r2SCAN run on polar orthorhombic (Pca21) Hf0.5Zr0.5O2 with Ba on 3.12% of the cation sites and Ta on 6.25% of the cation sites, stress-free, one quasi-random Zr15Hf14Ta2BaO64 cell, single domain, axis 1 the long one and 3 along the polarization as counted from fluorite (remark: not checked against measurements) finished: piezoelectric stress constant e33 = -1.46 C/m2, piezoelectric stress constant e31 = -2.26 C/m2, piezoelectric stress constant e32 = -1.73 C/m2, piezoelectric stress constant e15 = -0.28 C/m2, piezoelectric stress constant e24 = 0.80 C/m2
r2SCAN+rVV10 run on Sr and Hf co-doped wurtzite GaN (8.33% and 8.33% of cation sites, respectively), stress-free, one quasi-random Ga40Sr4Hf4N48 cell, single domain (remark: not checked against measurements) finished: piezoelectric stress constant e33 = 0.92 C/m2, piezoelectric stress constant e31 = -0.43 C/m2, piezoelectric stress constant e15 = -0.33 C/m2, effective piezoelectric stress coefficient e31,f of a clamped film = -0.76 C/m2